Computed values

bare W(110) surface, methoxo(methyl)bis(methylcyclopentadienyl)hafnium adsorbed on a full inhibitor layer of ethanol (bound by EtOH → C2H5O* + ½ H2; 6.7 per nm²), less one molecule per cell,, A = 1.48 nm² per cell by transition-state theory on optB88-vdW//r2SCAN+rVV10 (remark: not checked against measurements; the reference layer relaxed to a lower form; with estimated vibrations) → molecular desorption activation energy from the local Arrhenius slope at 250 °C 0.73 eV, 150 °C rate constant for desorption as the intact molecule, as log10(k/s⁻¹) 10.0, 250 °C rate constant for desorption as the intact molecule, as log10(k/s⁻¹) 11.7, 350 °C rate constant for desorption as the intact molecule, as log10(k/s⁻¹) 12.8
near-interface Si dangling bond backed by three O, SiO2 on Si(110), 4.3 Å into the a-SiO2 from interface 2 by hybrid DFT (HSE06) (remark: one site in one model; this method missed its lab check) → Fermi energy relative to the Si VBM at which charge states +1 and 0 are equally stable 0.85 eV
tetragonal CaAu4Cd2 in I4/mmm, tetragonal, structure optimized with r2SCAN by DFT-PBEsol → resistivity–mean free path product for transport along a, constant-λ approximation 14.9 ×10⁻¹⁶ Ω m², c-axis ρ₀λ figure of merit in the constant-mean-free-path approximation 16.9 ×10⁻¹⁶ Ω m², ratio λ/⟨σ⟩ of mean free path to direction-averaged conductivity (constant λ) 15.5 ×10⁻¹⁶ Ω m²
amorphous In-Ga-Zn-O (In:Ga:Zn = 2:1:2), In atom (bonded to 6 O; 3.56 Å from the defect) at interstitial H (charge -1; as H on metal; nearest metals In at 1.8 Å, Zn at 1.8 Å, In at 3.0 Å, Zn at 3.1 Å and Zn at 3.2 Å) by DFT (r2SCAN) (remark: not checked against measurements; a learned potential made the glass; usually not the lowest form at this charge; without the cell's charged background, about 0.2 eV higher per unit of positive charge; with the core hole its sign may differ) → initial-state indium 1s core-electron binding energy minus its mean value in the film without defects -0.36 eV, ΔE_B(In 1s, initial state) with respect to the same site in the defect-free cell -0.19 eV
SiF3* decomposition to SiF2* + F* on the Si termination of C49-TiSi2(021) in the a < c < b cell setting by rev-vdW-DF2 (remark: not checked against measurements) → ΔE_rxn (species adsorbed separately) 0.12 eV
orthorhombic Hf0.5Zr0.5O2 between TiN(111) electrodes, Hf atom (bonded to 5 O at 1.99 to 2.63 Å and 2 Ti at 2.94 to 3.65 Å; 2.8 Å into the orthorhombic Hf0.5Zr0.5O2 from the electrode's outer plane that the polarization points away from) in a stack by DFT (r2SCAN) (remark: one small model of the interface; the stack's own moments are left out) → ground-state atoms-in-molecules (AIM) charge on Hf 1.86 e, screening charge (electrons gained) on the core-hole atom in bands within roughly 1 eV of E_F 0.52
Mo in Im-3m, interstitial O, most stable site, O next to 6 Mo by DFT (r2SCAN) → O Bader charge -1.28 e, Bader atomic volume of oxygen 7.9 Å³
cubic ZrN in Fm-3m, cubic, free-standing 1.15 nm thick (100) film, 5-atomic-layer film with current flowing along [011] at 300 K by PBEsol on rescaled r2SCAN geometries (remark: not checked against measurements) → conductance per unit width in the ballistic limit 15.2 G₀/nm, ballistic conductance normalised to cross-sectional area 1.04 ×10¹⁵ S/m², ballistic conductance per unit area relative to bulk 0.906, ratio of electrical conductivity to that of the bulk for a common constant relaxation time 0.803
W(CO)2(a) → W(CO)(a) + CO(a) at the Si-terminated WSi2(112) surface, tetragonal polymorph by r2SCAN+rVV10//rev-vdW-DF2 (remark: this method puts whole depositions too far uphill) → ΔE_rxn (species adsorbed separately) 1.50 eV
V_O defect in the interface region of a-Al2O3 on a-In3GaZn2O8, 5.2 Å into the amorphous Al2O3 from interface 1, total charge 0, reaction: the O vacancy + H2 → 2 H on its cations by r2SCAN+rVV10 (remark: one path at one site in one model; may include a change elsewhere in the stack; not checked against measurements) → E_FS relative to neutral site + H2(g) -0.81 eV
LuPd2Si2 in I4/mmm by r2SCAN + Boltzmann transport (remark: this method missed its lab check) → a-axis phonon-limited resistivity at 373 K 28.8 uOhm cm, c-axis phonon-limited resistivity at 373 K 12.1 uOhm cm, direction-averaged phonon-limited resistivity at 373 K 19.7 uOhm cm
hydrogen interstitial close to the amorphous HfO2/amorphous Al2O3 interface, host a-Al2O3, depth from interface 2: 0.8 Å, bonded neighbors: 1 O at q = +1, 2 Hf at q = -1 by hybrid DFT (HSE06) (remark: one site in one model; shallow levels aren't counted; its depth differs with its charge) → most stable defect charge state with the Fermi energy at the amorphous HfO2 valence-band edge 1 e, most stable charge state when E_F lies at the CBM of a-HfO2 -1 e